DFT results

| compound | functional | remark | result |
|---|---|---|---|
| the reaction cyclo[C(CHCH3)CHCH(O)CHCH]* → cyclo[C(CCH3)CHCH(O)CHCH]* + H* on Ru(10-11) | harmonic transition-state theory on optB88-vdW//rev-vdW-DF2 | the same calculation in rev-vdW-DF2 missed its lab check on barriers | log10 of the forward rate constant in s⁻¹ (200 °C) 9.4; log10 of the forward rate constant in s⁻¹ (300 °C) 10.0; log10 of the forward rate constant in s⁻¹ (400 °C) 10.5; log10 of the backward rate constant in s⁻¹ (300 °C, per site at unit coverages) 7.6 |
| reaction MoCp2Cl2* + Zn* → MoCp2Cl* + ZnCl* on Mo(110) | harmonic transition-state theory on r²SCAN+rVV10//rev-vdW-DF2 | the same calculation in rev-vdW-DF2 missed its lab check on barriers; the path may rise further; the barrier may be far too high, as the path may not begin at the reactant's lowest pose; only an estimate, as no saddle converged | log10 of the forward rate constant in s⁻¹ (200 °C, per site at unit coverages) -13.9; log10 of the forward rate constant in s⁻¹ (300 °C, per site at unit coverages) -9.0; log10 of the forward rate constant in s⁻¹ (400 °C, per site at unit coverages) -5.7; log10 of the backward rate constant in s⁻¹ (300 °C, per site at unit coverages) -33.9 |